compound	space group	system	method	remark	result
NiNb2O6	Pbcn	(010) surface, ending in 6 O over Ni, from the bulk band edges	r²SCAN+U	-	E_vac − E_CBM 5.08 eV
LaAt3	Cmcm	-	r²SCAN+rVV10	-	overall nucleus-to-nucleus thickness of the 2D sheet 5.08 angstrom; basal spacing of the crystal 7.25 angstrom; shortest interatomic distance between layers 4.35 angstrom
zinc-blende SiGe	F-43m	vacancy of Ge next to a vacancy of Si, an ordered alloy	r2SCAN meta-GGA	v_Ge–v_Si can rearrange into a lower defect	(−/2−) CTL above the VBM 0.50 eV; (2−/3−) CTL above the VBM 0.80 eV
monoclinic Ba3F3N(0 0 1)	P2_1/m	outermost layer F, subsurface Ba	r2SCAN meta-GGA	-	surface energy γ 0.36 J/m²
orthorhombic LaP6Si2(1 1 0)	Cmc2_1	outermost layer 2 P, subsurface LaSiP, from the bulk band edges	HSE06 hybrid DFT	-	E_vac − E_VBM 5.52 eV
trigonal bismuth indium telluride (Bi2In2Te5)	P-3m1	(0001) slab, outermost layer Te, subsurface In	r²SCAN+rVV10	-	outward shift δz of outer Te atoms with respect to mid-slab -0.04 angstrom
tetragonal strontium iron oxide (Sr3Fe2O7)	I4/mmm	(1 0 3) slab, outermost layer O, subsurface a half layer of Sr and FeO	r2SCAN meta-GGA	-	on-site magnetic moment μ of the outermost Fe atoms 2.92 Bohr magnetons
HfO2	P42/nmc	interstitial Hf	r²SCAN with HSE06 band edges	further charges may be stable	(4+/3+) CTL above the VBM 4.23 eV; (4+/3+) CTL below the CBM 2.14 eV; (3+/2+) CTL above the VBM 4.24 eV; (3+/2+) CTL below the CBM 2.13 eV; (2+/+) CTL above the VBM 4.65 eV; (2+/+) CTL below the CBM 1.72 eV
tetragonal SnBi intermetallic	P4/nmm	-	r²SCAN+rVV10	-	calculated monolayer bandgap E_g 0.00 eV
rhombohedral AlB6O18Sr6Y	R-3	vacant oxygen site, Wyckoff site 18f, x = 0.01, y = 0.26, z = 0.2	DD-RSH-CAM	-	(2+/0) CTL above the VBM 5.44 eV; (2+/0) CTL below the CBM 3.45 eV; (0/−) CTL above the VBM 7.60 eV; (0/−) CTL below the CBM 1.30 eV; (−/2−) CTL above the VBM 8.05 eV; (−/2−) CTL below the CBM 0.85 eV
monoclinic barium copper cadmium sulfide (Ba2Cu2Cd2S5)	C2/m	antisite cadmium on the barium sublattice	HSE06 hybrid DFT	-	(+/0) CTL above the VBM 0.04 eV; (+/0) CTL below the CBM 2.16 eV; (0/−) CTL above the VBM 1.70 eV; (0/−) CTL below the CBM 0.50 eV; (−/2−) CTL above the VBM 1.83 eV; (−/2−) CTL below the CBM 0.36 eV
Zn7P10	Fdd2	S on P's site, site 16b at 0.08 0.25 0.21	HSE06 hybrid DFT	further charges may be stable	(+/0) CTL above the VBM 2.10 eV; (+/0) CTL below the CBM 0.02 eV